First-principles data

r2SCAN+SOC predicts that a neutral H interstitial defect in IrPt$_{7}$ [#225] (simulation box of 32 atoms) has a DOS within ~0.4 eV of E$_{F}$ of 1.300 states/eV per atom.

BLYP+D3 gives an ordered CdS$_{0.5}$Te$_{0.5}$(100) slab [#31] (8.7 Å thick) (remark: doubtful: it includes the strain energy of another functional's geometry) an E$_{surf}$ of 0.48 J m-2.

r²SCAN gives an AgNiSc$_{2}$(110) slab [#123] (4.5 Å thick) a mean nearest-neighbour (NN) spacing of 2.553 Å, a slab thickness between the outermost nuclei of 2.350 Å and a shortest interatomic distance of 2.461 Å.

N12 predicts that an Al$_{2}$BaTe$_{4}$(101) slab [#125] (7.8 Å thick) has an E$_{vac}$ − E$_{CBM}$ of 2.98 eV.

vdW-DF2 gives substitutional Si on the Zn site (6-fold site) in ordered inverse spinel dizinc titanate (1 out of 8) (remark: doubtful: the moment doesn't fit the electron count, so bands are partly filled on this k-mesh) a calculated largest gap near E$_{F}$ of 2.450 eV and a calculated HOMO-LUMO energy gap ΔE$_{HL}$ of 0.000 eV. Experimentally, undoped Zn2TiO4 (cubic inverse spinel, Fd-3m) has an optical gap of 3.56 eV (direct Tauc plot, phase assigned within multiphase powder, diffuse reflectance Tauc plot).

r²SCAN predicts that a neutral Al-on-Pt antisite in V6PtAl [Pm-3] (32-atom cell) has a DOS within ~0.4 eV of E$_{F}$ of 1.081 states/eV per atom.

DFT-LDA gives substitutional Zn on the Al site (site 1 of 3) in AgAl [#156] (Zn doping level: 16.7%) a DOS within ~0.4 eV of E$_{F}$ of 0.305 states/eV per atom.

HSE predicts that distrontium silicate (Sr$_{2}$SiO$_{4}$) [#70] has a calculated largest gap near E$_{F}$ of 5.672 eV and a calculated HOMO-LUMO energy gap ΔE$_{HL}$ of 5.672 eV.

GGA-PBEsol predicts that ordered Cd$_{0.25}$Hg$_{0.75}$S$_{0.25}$Te$_{0.75}$ [#38] has a Hill shear modulus of 13.68 GPa, a Young's modulus E in the Hill approximation of 37.24 GPa, a ν$_{VRH}$ of 0.361, a longitudinal sound velocity v$_{l}$ (polycrystalline) of 2.935 km/s, an aggregate shear-wave velocity V$_{S}$ of 1.368 km/s and a Debye temperature Θ$_{D}$ from the average sound velocity of 144.3 K.

vdW-DF3-opt1 gives substitutional Zr on the In site in cubic indium(III) arsenide [#216] (1 out of 27) (remark: doubtful) a ΔE$_{sub}$ of -0.03 eV.

GGA-PBEsol predicts that a Ge$_{6}$MoVW(100) slab [#42] (9.3 Å thick) has a DOS within ~0.2 eV of E$_{F}$ of 0.764 states/eV per atom, a near-E$_{F}$ spin polarization of -3.48 % and a maximum site-projected spin moment of 1.355 μB.

GGA-PBEsol gives Cu$_{3}$S$_{8}$Ti$_{3}$ [#166] a DOS within ~0.4 eV of E$_{F}$ of 0.411 states/eV per atom.

GGA-PBEsol gives the (10-10) surface of Sc3Ga [P63/mmc] (10.7 Å film) a workfunction of 3.29 eV.

r2SCAN-L gives Se substituting for Nb in B-Nb2O5 [C2/c] (1 in 8) a total spin magnetic moment of the cell of 1 μB and a maximum site-projected spin moment of 0.180 μB.

HISS predicts that substitutional W on the Al site in YAP (yttrium monoaluminate) (1 out of 8) (remark: doubtful: differences from other cells or methods may come from unequal k-meshes, smearings or other settings) has a maximum site-projected spin moment of 1.609 μB.

WC gives LaY5As3P3 [Cm] (remark: doubtful: it includes the strain energy of another functional's geometry) a formation energy from the elements of -1.64 eV/atom.